Computed values

Ge(100)-2×1 surface saturated with H–Ge–Ge–OH dimers, all oriented the same way within a row, surface Ge atom (bonded to H and 3 Ge; 1.6 Å below the adsorbate-free surface's top heavy atom) beside reacted SiH2I2 (split into H3IO2Si (with H2O2 from the slab, with no bond to the surface), H (on Ge) and I (on Ge)), areal coverage of 0.78 per square nanometer
functional: PBEsol ΔSCF on r2SCAN+rVV10 geometries
remark: its lab check passed, but had no case like this; a 3p hole stands in for the 3d one; other products may be lower
Ge 3d5/2 BE (vs. E_vac of the adsorbate-free surface, one-point calibration to experiment): 33.92 eV
Ge 3d5/2 CLS relative to the substrate component: 0.05 eV